Calculated properties

amorphous Ga-Zn oxide (Ga:Zn = 1:2), Ga atom (with a share of the trapped electrons; neighbours O at 1.86, 1.87 and 1.99 Å; nearest metal Zn at 2.44 Å; 2.39 Å from the defect) at interstitial H (charge -1; as a hydroxyl; nearest metals Ga at 2.4 Å, Zn at 2.5 Å, Zn at 2.5 Å, Zn at 2.7 Å and Zn at 2.7 Å) by r2SCAN (remark: a learned potential made the glass; metals trap two of the electrons, and in HSE06 such forms are almost never as stable as charge +1; includes a lasting rearrangement of the glass) → number of s electrons gained within the atom's sphere on introducing the defect 0.11
a-InZnO (In:Zn = 2:1), O atom (bonded to 3 In and 1 Zn; 3.90 Å from the defect) at interstitial H (charge +1; as a hydroxyl; nearest metals In at 2.7 Å, In at 2.8 Å, Zn at 2.8 Å, In at 2.9 Å and In at 3.1 Å) by LAK on r2SCAN geometries (remark: such values missed their lab check; a learned potential made the glass; the sign means little, as η is near 1) → C_Q(¹⁷O) -1.42 MHz
bismuth- and potassium-codoped perovskite SrHfO₃, 1 Bi and 1 K for Sr per 8 formula units, lowest arrangement found, stress-free, space group Pm, pseudocubic axes a ≤ b ≤ c by r2SCAN+rVV10 (remark: not checked against measurements) → a-axis lattice constant 4.059 Å, unit-cell dimension b 4.082 Å, c lattice parameter 4.083 Å, Vf.u. 67.66 Å3, mean angle subtended at a shared anion by adjacent octahedral cations 157.3 degrees, largest absolute difference between a cell angle and 90° 0.2 degrees
alpha-alumina, Ge_{Al}–Zn_{Al} complex, charge 0, atom: Ge with 6 O at 1.89 to 1.91 Å, part of the defect by PBEsol ΔSCF on r2SCAN geometries (remark: such values missed their lab check) → Ge 2p binding energy minus that of germanium substituting for aluminum in charge state +1 -0.66 eV
alpha-quartz silica [P3₂21], Sn_{Si}–Kᵢ complex, charge +1 by r2SCAN → Bader charge of one O atom 1.6 Å from the defect center -1.45 e, Bader charge of one O atom 1.8 Å from the defect center -1.45 e, Bader charge of one O atom 2.3 Å from the defect center -1.42 e, Bader charge of one Si atom 2.7 Å from the defect center 3.22 e, average partial charge from Bader analysis of 3 oxygen atoms 3.1 Å away from the defect center -1.62 e, Bader charge of one O atom 3.4 Å from the defect center -1.61 e
gallium arsenide (GaAs) [F4̄3m], ordered alloy with Si substituting for 1 of 8 As atoms, neutral Ga8As7Si cell of symmetry F-43m, in shear on (111) along [11-2], other stresses relaxed by r2SCAN → strain perpendicular to the slip plane at a shear strain of 21% -0.3 %, strain perpendicular to the slip plane at a shear strain of 24.5% -0.4 %, strain perpendicular to the slip plane at a shear strain of 28% -0.6 %, strain perpendicular to the slip plane at a shear strain of 31.5% -0.7 %, strain perpendicular to the slip plane at a shear strain of 35% -0.9 %, strain perpendicular to the slip plane at a shear strain of 38.5% -1.1 %
h-BN [P63/mmc], N on B's site next to O on N's site, at the measured lattice, charge 0, spin 1/2, about Cs symmetry, nucleus: B with 3 N at 1.43 to 1.44 Å, 2.43 Å from the atom with the most spin, mean of 2 alike by HSE06 (remark: in a test radical the isotropic part was over 25% off the all-electron value) → smallest-magnitude principal value of the ¹¹B hyperfine tensor 9.47 MHz, ¹¹B principal hyperfine component A2 (intermediate in magnitude) 10.5 MHz, boron-11 HFC principal value (largest in magnitude) 18.3 MHz, core-polarization contribution to the ¹¹B isotropic hyperfine coupling constant -1.74 MHz
splitting of surface-bound MoOCl₄ into adsorbed MoCl₄ and one oxygen adatom on the silicon-terminated (110) face of Mo₃Si precovered with 14.8 hydrogen atoms per square nanometer, 1.35 nm² cell by optB88-vdW//rev-vdW-DF2 (remark: the same calculation in rev-vdW-DF2 missed its lab check on clean surfaces' barriers; the layer rearranges into a higher form than its reference, and a lower one may exist; it may split as it lands; the saddle has no imaginary mode on a rigid slab; the saddle is mainly another motion than the bond's breaking) → activation barrier relative to the adsorbed reactant 0.66 eV
zinc-blende indium phosphide [F4̄3m], P_{In}–P_{In} complex, charge 0 by r2SCAN → Bader charge of one In atom 4.8 Å from the defect center 0.84 e, Bader charge of one P atom 5.0 Å from the defect center -0.60 e, Bader charge of one P atom 5.4 Å from the defect center -0.81 e
wurtzite gallium nitride, Al_{Ga}–Si_{Ga} complex, charge +1, Cs symmetry, local vibrational mode: the 7th highest of 9 found about its light atoms, in a phonon gap by r2SCAN (remark: further local modes may be missing) → tilt of the defect Si atom's oscillation direction away from the c-axis 55 degrees
divanadium nitride (V₂N) [P3̄1m], vacancy-mediated silicon diffusion, on V's site, paired with a vacancy of V by PBEsol on r2SCAN geometries (remark: the same calculation in r2SCAN missed its lab check) → activation energy of diffusion at a fixed vacancy concentration 2.14 eV
H-transfer step from adsorbed CH₃C(CH)OH to the Ir(100) surface, CH₃C(CH)OH* → CH₃C(C)OH* + H* by harmonic transition-state theory on optB88-vdW//rev-vdW-DF2 (remark: the same calculation in rev-vdW-DF2 missed its lab check on barriers) → log10 of the rate constant of the forward reaction in s⁻¹ at 200 °C 7.1, log10 of the rate constant of the forward reaction in s⁻¹ at 300 °C 8.2, log10 of the rate constant of the forward reaction in s⁻¹ at 400 °C 9.0, 300 °C reverse rate constant per site at unit coverages, log10(k/s⁻¹) 1.2
Al(CH3)2Cl adsorbed on Al/Co-terminated CoAl(110) precovered with 3.3 CH2CHCH2 per nm², 0.91 nm² cell by optB88-vdW//rev-vdW-DF2 (remark: the same calculation in rev-vdW-DF2 missed its lab check on clean surfaces) → adsorption energy (negative values indicate binding) -1.46 eV
gaseous Nb(tBu)Cl4, name: (tert-butyl)tetrachloroniobium by G0W0@ωB97X-D3(BJ)//ωB97X-D3(BJ) (remark: not checked against measurements) → binding energy of occupied level 13, counted from the highest, with levels of like energy grouped 15.7 eV, binding energy of occupied level 14, counted from the highest, with levels of like energy grouped 16.2 eV, binding energy of occupied level 15, counted from the highest, with levels of like energy grouped 18.6 eV, binding energy of occupied level 16, counted from the highest, with levels of like energy grouped 22.9 eV, binding energy of occupied level 17, counted from the highest, with levels of like energy grouped 24.5 eV, binding energy of occupied level 18, counted from the highest, with levels of like energy grouped 25.2 eV
Co replacing Ti at the (101) twin boundary of C54-type TiSi₂, 1.24 solute atoms per nm², with a the shortest axis and c the longest by PBEsol (remark: not checked against measurements) → minimum E_seg with respect to an equivalent bulk TiSi₂ site (negative if bound) -0.08 eV
a parallel bilayer of GaSe-type AlS in AbbA BccB stacking, sites lettered from the bottom, anions in capitals by optB86b-vdW (remark: not checked against measurements) → VB edge position relative to E_vac on the upper side -6.182 eV, vacuum-aligned CBM (top-side vacuum reference) -4.334 eV
germanium (Ge) [Fd3̄m], ordered alloy with Si substituting for 1 of 32 Ge atoms, neutral Ge31Si cell of symmetry I-43m, in tension along [111], other stresses relaxed by r2SCAN → length of the most stretched Ge–Ge bond at 12.5% tensile strain 2.718 Å, length of the most stretched Ge–Ge bond at 15% tensile strain 2.786 Å, length of the most stretched Ge–Ge bond at 17.5% tensile strain 2.870 Å, length of the most stretched Ge–Ge bond at 20% tensile strain 2.953 Å
initially unpassivated silver (111) surface with fluorine adsorbed to an areal density of 6.9 atoms/nm², reaction HF(g) → F(surface) + 1/2 H2(g), 0.86 nm² cell by rev-vdW-DF2//r2SCAN+rVV10 (remark: r2SCAN+rVV10 missed its lab check) → mean reaction energy between zero coverage and this coverage 0.32 eV
quartz-type germanium dioxide, Al_{Ge}, charge 0, spin 1/2, about C1 symmetry, nucleus: Ge with 4 O at 1.72 to 1.75 Å, 3.97 Å from the atom with the most spin by HSE06 (remark: HSE06, which gave the structure, may spread the hole too far; the isotropic part lacks core polarization) → ⁷³Ge A-tensor principal component with the smallest absolute value 3.63 MHz, ⁷³Ge hyperfine principal value A2 (ordered by magnitude) 3.91 MHz, largest-magnitude principal value of the ⁷³Ge hyperfine tensor 4.01 MHz
C_O with added H near the a-Al₂O₃/a-InGa₃Zn₂O₈ interface, 1.0 Å into the amorphous InGa3Zn2O8 from interface 1 by r2SCAN (remark: one site in one model; shallow levels aren't counted; the passivant doesn't stay bonded at the defect; includes a wider rearrangement of the stack; its depth differs with its charge) → lowest-formation-energy charge state across the whole amorphous InGa₃Zn₂O₈ band gap 7 e
cleavage of hydrogen from surface-bound AlH(CH₃)₂Cl, with Al(CH₃)₂Cl and H both staying adsorbed, on Ni₂Al₃(101̄1) terminated by aluminum by rev-vdW-DF2 (remark: this method missed its lab check) → activation barrier relative to the adsorbed reactant 0.38 eV
H-transfer step from adsorbed Rh(CH₂CHCH₂)₃ to the Rh(111) surface, Rh(CH₂CHCH₂)₃* → Rh(CH₂CHCH₂)₂(CH₂CHCH)* + H* by harmonic transition-state theory on RPBE//rev-vdW-DF2 (remark: the barrier may be far too high, as the path may not begin at the reactant's lowest pose; it probably has a faster way to split; the reactant is unbound in this method, so this means little) → log10 of the rate constant of the forward reaction in s⁻¹ at 200 °C 7.4, log10 of the rate constant of the forward reaction in s⁻¹ at 300 °C 8.4, log10 of the rate constant of the forward reaction in s⁻¹ at 400 °C 9.2
extra W atom in porous organosilicate dielectric (SiCOH) with 2 CH3 : 3 Si, charge 0, mean over cells by PBEsol on r2SCAN geometries (remark: not checked against measurements; the glass is a bond-switching model; a saddle is unconfirmed; a lower path may be missing; charge or spin leaves the guest in some cells; an electronic state is unsure) → overall barrier to travel 10 Å from the most stable position 4.73 eV
a rearranged form of fluorinated wurtzite ZnO(10-10), with F, after adsorbing 4.5 HF per nm², 1.34 nm² cell by r2SCAN+rVV10 (remark: a rebuilt layer, which a real surface needn't reach; from a provisional projection) → mean pre-modification ICOHP of the unbroken back bonds to O for a lifted surface Zn atom that binds 1 added F -2.19 eV, average ICOHP of the intact Zn–O back bonds after modification for a lifted surface Zn atom bonded to 1 added F -1.69 eV
(100) silicon with a 2×1 dimer reconstruction and every dimer atom singly H-terminated, etch step (*Si)2SiBr2 + Br2(g) → (*Si)SiBr3 + *SiBr (Br2 breaking the Si-Si back bond; once the site has reacted with 1 HBr), 1.18 nm² cell by HSE06-D3(BJ)//r2SCAN+rVV10 (remark: its k-points omit Γ, so the gap may be too wide) → calculated thin-slab energy gap before the reaction step, taking surface states into account 2.16 eV, highest occupied level of the slab relative to the vacuum level before reaction -5.67 eV, vacuum-referenced lowest unoccupied eigenvalue of the slab prior to the step -3.51 eV, calculated Eg (thin slab with surface states, after the step, any gaseous product desorbed) 2.19 eV, highest occupied orbital energy ε_HOMO of the slab relative to E_vac (post-step, any volatile product removed) -5.95 eV, slab LUMO energy vs. vacuum after reaction, with any gas-phase product removed -3.76 eV
clean GaP(110) surface, etch step *GaF2 + F2(g) → *GaF2-F + F (on 1 P), where F is shared with Ga (F2 splitting its F-F bond; once the site has reacted with 2 F2), 1.25 nm² cell by r2SCAN+rVV10 (remark: the molecule first splits at other atoms; the saddle covers only a later part of the step) → transition-state shift in the cell's outward dipole moment, referenced to the surface before the step -0.08 e Å
zinc blende ZnO with Hf on 2.08% of the cation sites and compensating vacancies on 2.08% of the cation sites, stress-free, one quasi-random Zn46HfO48 cell by r2SCAN+rVV10 (remark: not checked against measurements) → energy difference from the wurtzite phase, E − E_wurtzite 26.0 meV per formula unit
amorphous InGaZnO4, reaction In-O + HF → In-F + H-O of one molecule with one In-O bond, at one 2.2 Å bond picked for a low transition state, with the attacked In bonded to 5 O, and the leaving O to 2 Zn and 2 In at angles of 103°, 104° and 105° to the bond, in the product by r2SCAN+rVV10 (remark: a learned potential made the glass; other bonds change too; the molecule falls apart with no barrier) → atoms-in-molecules (AIM) charge on the In undergoing attack 1.95 e, Bader charge of the leaving oxygen -1.26 e, Bader charge on the F atom of the molecule -0.80 e, Bader charge on the transferred H atom 0.63 e
tungsten (W) [Im3̄m], Ir randomly substituted for W, 12.0 per 100 lattice sites by PBEsol → theoretical density 19.9 g/cm³, volume dilatation referred to a perfect lattice of as many sites (uncertain by no less than 0.5 percentage points) -0.8 %
Ag solute at the Σ13 (314̄0)/[0001] symmetrical tilt grain boundary of hcp Ru, most stable site, one solute atom per 0.83 nm² by r2SCAN → distance from the Ag solute to the nearest Ru atom 2.72 Å, atoms-in-molecules (AIM) charge of the Ag solute atom -0.05 e, silver solute atomic volume from Voronoi analysis 16.7 Å3
gaseous Au(NH3), name: amminegold by binary-encounter-Bethe (BEB) theory on G0W0 levels//ωB97X-D3(BJ) (remark: not checked against measurements) → total ionization cross section at an incident electron energy of 50 eV 11.4 Å², total ionization cross section at an incident electron energy of 70 eV 11.8 Å², total ionization cross section at an incident electron energy of 100 eV 11.4 Å², total ionization cross section at an incident electron energy of 200 eV 9.08 Å², total ionization cross section at an incident electron energy of 500 eV 5.41 Å², total ionization cross section at an incident electron energy of 1000 eV 3.30 Å²
In-Ga-Zn oxide (amorphous, 1:3:2 metal atomic ratio), O atom (bonded to 1 Ga and 3 Zn; 2.84 Å from the defect) at an O vacancy holding one H (charge +1; as H on metal; the missing O was bonded to 2 Ga and 2 Zn; nearest metals Zn at 1.7 Å, Ga at 1.9 Å, Ga at 2.3 Å, Zn at 2.4 Å and Ga at 3.4 Å) by LAK on r2SCAN geometries (remark: such values missed their lab check; a learned potential made the glass) → C_Q(¹⁷O) 3.09 MHz